Calculated properties

| formula | case | method | remark | result |
|---|---|---|---|---|
| reaction Ti(N(CH3)2)2(NH)Cl2* → Ti(N(CH3)2)2Cl2* + NH* on N/Ti-terminated TiN(100) | - | RPBE//rev-vdW-DF2 | this method puts whole depositions too far uphill | reaction energy E_rxn, non-interacting separate adsorbates 0.89 eV |
| surface-fluorinated (-111)-oriented monoclinic HfO2 (fluorine areal density 18.3 nm⁻²) | O atom (bonded to H and C; donating an H bond to F, donating an H bond to O) of intact adsorbed hexafluoroacetylacetone (enol), adsorbate coverage of 0.76 per nm² | r²SCAN ΔSCF on r²SCAN+rVV10 geometries | not checked against measurements; the surface is metastable, as it has a lower form; a bond of the surface opens | core-level O 1s binding-energy shift (relative to O bonded to H and C in gaseous Hhfac) 0.15 eV; initial-state part of the O 1s shift (relative to O bonded to H and C in gaseous Hhfac) 1.25 eV; final-state (screening) part of the O 1s shift (relative to O bonded to H and C in gaseous Hhfac) -1.10 eV |
| missing O atom near the interface of a Si2N2O film on Si(001) | d = 2.8 Å from interface 2 into a-Si2N2O, local coordination 2 × Si | HSE06 | one site in one model; a metastable level; this method missed its lab check | ΔQ (+2/+1) 5.7 amu^½ Å |
| transition state of the gas-phase protolysis MoH2Cp2 + HI → MoH2CpI + CpH | singlet reaction channel | ωB97X-D3(BJ) | - | imaginary frequency magnitude 323 cm-1; Mo–H distance for the extra bond between the two reactants 2.33 Å; order of the additional molybdenum-hydrogen bond between the two reacting species from Mayer analysis 0.13; total Hirshfeld charge of the reactant 1 fragment 0.57 e |